Calculated properties

Crystal  Space group  System  Functional  Theoretical energy gap [eV]
HfPtPd2(1 0 0)  I4/mmm, No. 139  4.0 Å film  HSE06  0.0